Simulation summary

With LAK on r2SCAN geometries, we obtain for an H atom (of a hydroxyl; nearest O at 1.012 and 1.64 Å; its O has In at 2.14 Å (which has 5 O), Zn at 2.46 Å (5 O), In at 2.48 Å (6 O), In at 2.52 Å (6 O)) at interstitial H (charge -1; as a hydroxyl; nearest metals In at 2.6 Å, In at 2.7 Å, In at 2.8 Å, In at 2.9 Å and In at 2.9 Å) in amorphous In-Zn oxide (In:Zn = 5:1) (remark: such values missed their lab check, which had only other elements; a learned potential made the glass; it may ionize in a larger cell; metals trap two of the electrons, and in HSE06 such forms are almost never as stable as charge +1; includes a lasting rearrangement of the glass) a C_Q (e²qQ/h) of ²H of 0.165 MHz and a quadrupole asymmetry parameter η of 0.07.